Crystal & Symmetry & Case & Functional & Remark & Result \\
\hline
4H(a)-TaSe2 & - & -3% biaxial strain in the (0001) plane, other dimensions held & mBEEF & - & DOS within ~0.4 eV of EF 0.616 states/eV per atom \\
ZrNbB4 & #51 & 2 + 2 superlattice & DFT (PBEsol) & - & DOS within ~0.4 eV of EF 0.259 states/eV per atom; G_VRH 224.2 GPa; modulus of elasticity (Hill average) 528.3 GPa; isotropic Poisson ratio (VRH) 0.178; longitudinal sound velocity vl (polycrystalline) 9.331 km/s; shear sound speed (polycrystalline) 5.840 km/s \\
Ta4CuNi2 & #65 & - & HSEsol & - & DOS within ~0.4 eV of EF 0.667 states/eV per atom; frequency of the highest optical mode at Γ in the computed cell 323.5 cm-1; alloy formation enthalpy from the P6/mmm parent compounds Ta4Cu3 and Ta4Ni3 20.94 meV per atom \\
NbMoRuNi & #2 & - & optB86b-vdW & - & DOS within ~0.4 eV of EF 0.817 states/eV per atom \\
MgLaZn2In & #22 & - & rMS-RPBEl & - & DOS within ~0.4 eV of EF 0.576 states/eV per atom \\
Mo5Si & #65 & - & r2SCAN meta-GGA & - & DOS within ~0.4 eV of EF 0.752 states/eV per atom; frequency of the highest optical mode at Γ in the computed cell 308.2 cm-1 \\
Pt3RhCu2Al6 & #107 & +2% biaxial strain in the (001) plane, other dimensions held & r²SCAN+D3(BJ) & - & DOS within ~0.4 eV of EF 0.331 states/eV per atom; E_strain 12.23 meV per atom; average of the two in-plane principal stresses (tension taken as positive) 7.021 GPa \\
Ta2Mo & #123 & - & optB88-vdW & - & DOS within ~0.4 eV of EF 0.971 states/eV per atom \\
PtAlSn & #216 & - & TPSS & doubtful & DOS within ~0.4 eV of EF 0.373 states/eV per atom \\
InAuCu2Sn8 & #139 & - & TM & - & DOS within ~0.4 eV of EF 0.446 states/eV per atom \\
YLu3Co4C4 & #121 & - & BEEF-vdW & - & DOS within ~0.4 eV of EF 0.644 states/eV per atom; spin polarisation near the Fermi level -27.83 %; maximum local spin moment 0.501 μB; alloy formation enthalpy from the P42/mmc parent compounds YCoC and LuCoC 1.063 meV per atom \\
Mg3Hf3Cu3ZnIn2 & #44 & - & BEEF-vdW & - & DOS within ~0.4 eV of EF 0.360 states/eV per atom; alloy formation enthalpy from the F-43m parent compounds MgHfCuZn and MgHfCuIn -6.564 meV per atom \\
NiPdAu2Sn8 & #139 & - & TPSS & - & DOS within ~0.4 eV of EF 0.470 states/eV per atom \\
RuCoNi2Si8 & #123 & - & DFT-LDA & - & DOS within ~0.4 eV of EF 0.327 states/eV per atom \\
Ag4Cu4Bi3Sb & #215 & - & HISS & - & DOS within ~0.4 eV of EF 0.313 states/eV per atom; frequency of the highest optical mode at Γ in the computed cell 167.8 cm-1; alloy formation enthalpy from the F-43m parent compounds AgCuSb and AgCuBi -0.199 meV per atom \\
CrB4 & Pnnm & - & SOGGA & - & DOS within ~0.4 eV of EF 0.112 states/eV per atom \\
CrIr & P4/mmm & - & HSE06 hybrid DFT & - & DOS within ~0.4 eV of EF 0.552 states/eV per atom; frequency of the highest optical mode at Γ in the computed cell 243.0 cm-1 \\
ZrSc2Al9 & P-3m1 & - & HSE06 hybrid DFT & - & DOS within ~0.4 eV of EF 0.268 states/eV per atom \\
Ag4CuAu3Bi4 & I-42m & - & HISS & - & DOS within ~0.4 eV of EF 0.256 states/eV per atom \\
SrCaRh4Sn4 & Cmmm & - & DFT-LDA & - & DOS within ~0.4 eV of EF 0.476 states/eV per atom \\
V2S & #129 & - & r2SCAN meta-GGA & - & DOS within ~0.4 eV of EF 0.663 states/eV per atom \\
BaCuSn3 & #107 & - & LAK & - & DOS within ~0.4 eV of EF 0.257 states/eV per atom \\
Mn3WB8 & #69 & - & r2SCAN meta-GGA & - & DOS within ~0.4 eV of EF 0.333 states/eV per atom; spin polarisation near the Fermi level 29.30 %; frequency of the highest optical mode at Γ in the computed cell 885.7 cm-1; maximum local spin moment 3.427 μB \\
ZrMo2N3 & #129 & - & WC & - & DOS within ~0.4 eV of EF 0.538 states/eV per atom \\
Pt4Mg3In5 & P-43m & - & WC & doubtful & DOS within ~0.4 eV of EF 0.434 states/eV per atom \\
Sc2ZrTiCu8 & #139 & on the lattice of Sc2ZrTiAg8 & HSE06 hybrid DFT & - & DOS within ~0.4 eV of EF 0.334 states/eV per atom; spin polarisation near the Fermi level 4.79 %; maximum local spin moment 1.234 μB \\
LaNiGe3 & #42 & - & HSE12s & - & DOS within ~0.4 eV of EF 0.208 states/eV per atom \\
Ta3As5 & #63 & - & r2SCAN meta-GGA & doubtful: this method may have relaxed the cell to another structure than the given one & DOS within ~0.4 eV of EF 0.491 states/eV per atom \\
V8SeS3 & #107 & - & vdW-DF3-opt1 & - & DOS within ~0.4 eV of EF 0.758 states/eV per atom; alloy formation enthalpy from the P4/nmm parent compounds V2S and V2Se 0.911 meV per atom \\
SrIn5Pd2 & #71 & - & r²SCAN+D3(BJ) & - & DOS within ~0.4 eV of EF 0.319 states/eV per atom \\
Hf2Zr2Se5Te3 & #6 & - & rVV10 & - & DOS within ~0.4 eV of EF 0.224 states/eV per atom; frequency of the highest optical mode at Γ in the computed cell 218.1 cm-1 \\
NbSn3S8 & P-3m1 & at 0.5 GPa & TPSS & - & DOS within ~0.4 eV of EF 0.293 states/eV per atom \\